Sr2RuSnO6 (I4/m) was studied in DFT-r2SCAN, where its net magnetic moment equals 0.20 μB/atom.
NbSe2 (No. 194) was studied in PBE+D3(BJ) (remark: doubtful), where its density of states within about 0.4 eV of the Fermi level equals 0.697 states/eV per atom.
InSb-I(1 1 0) (13.8-Å-thick slab) was studied in rSCAN, where its ionization energy equals 4.79 eV. Experiment gives it an ionisation energy of 4.77 eV (single crystal, (110) face, photoelectric threshold).
Within HSE06@PBE, an isolated sheet of Sb2SeTe2 (No. 160) (number of layers: 2) (remark: doubtful) is found to have an electron affinity of 4.73 eV.
gamma′-AlCu3(1 0 0) (8.5-Å-thick slab) was studied in DFT-r2SCAN (remark: doubtful: it includes the strain energy of another functional's geometry), where its surface energy equals 1.53 J/m2.
O3-CrKS2(11-20) (7.2-Å-thick slab) was studied in PW91, where its largest spin moment on one atom equals 2.840 μB.
Within WC, GaNi3(1 1 1) (No. 221) (8.1-Å-thick slab) is found to have a net magnetic moment of 0.20 μB/atom.
Within PET-MAD-S 1.6+D3(BJ) (machine-learned potential), AsGa2P(1 1 0) (No. 26) (10.3-Å-thick slab) is found to have a surface energy of 0.82 J/m2.
Ga2Se2Te (No. 166) was studied in optB88-vdW, where its density of states within about 0.2 eV of the Fermi level equals 0.295 states/eV per atom.
Within SevenNet-0 (machine-learned potential), CsCl-type CoFe(1 1 0) (12.1-Å-thick slab) is found to have a surface energy of 1.99 J/m2.
The (11-20) surface of MgZnO2 (P-6m2) (8.8 Å film) was studied in DFT-PBE, where its mean distance to the nearest neighbour equals 1.990 Å, its distance between the film's outermost nuclei equals 7.188 Å and its shortest distance between two atoms equals 1.956 Å.
Within DFT-PBE, HfSi4Ti (No. 13) (remark: without LO-TO splitting) is found to have a highest zone-center phonon frequency of 397 cm-1.